First-principles data

Calculations on the aqueous reaction NH2OH + H16Si10 (SMILES [SiH2]1[SiH]2[SiH2][SiH]3[SiH2][SiH]1[SiH2][SiH]([SiH2]2)[SiH2]3) → H19NOSi10 (SMILES NO[SiH2][SiH]1[SiH2][SiH]2[SiH2][SiH2][SiH2][SiH]([SiH2]1)[SiH2]2) (undissociated molecules at 1 mol/L in pure water, no explicit solvent) with LC-ωPBE-D3(BJ)/SMD//B3LYP-D4 (remark: checked against only a few measurements) yield a Δ_rG(25 °C) of -4.9 kJ mol⁻¹. Calculations on the conversion of HOCl and GeH(OH)(SiH₃)₂ to HCl and GeH(OH)(SiH₃)(OSiH₃) in an aqueous medium (solutes in molecular (undissociated) form, 1 M in pure water, implicit solvation only) with r2SCAN-D4/SMD//B3LYP-D4 (remark: checked against only a few measurements) yield a Δ_rG(25 °C) of -355.7 kJ mol⁻¹. Calculations on the conversion of SiF₃(PH₂) and H₂O to SiF₃(OH) and PH₃ in an aqueous medium (solutes in molecular (undissociated) form, 1 M in pure water, implicit solvation only) with ωB97M-V/SMD//B3LYP-D4 (remark: checked against only a few measurements) yield a Δ_rG(25 °C) of -90.5 kJ mol⁻¹ and an electronic reaction energy of -75.4 kJ mol⁻¹. Calculations on the conversion of S(O)₂(OH)(OOH) and SiH₃(GeH₃) to H₂SO₄ and SiH₃(OGeH₃) in an aqueous medium (solutes in molecular (undissociated) form, 1 M in pure water, implicit solvation only) with LC-ωPBE-D3(BJ)/SMD//B3LYP-D4 (remark: checked against only a few measurements) yield a Δ_rG(25 °C) of -446.1 kJ mol⁻¹. Calculations on the conversion of H₂O and Si(SiH₃)₃(NHSiH₃) to SiH₃(NH₂) and Si(OH)(SiH₃)₃ in an aqueous medium (solutes in molecular (undissociated) form, 1 M in pure water, implicit solvation only) with PBE0-D3(BJ)/SMD//B3LYP-D4 (remark: checked against only a few measurements) yield a Δ_rG(25 °C) of -21.7 kJ mol⁻¹.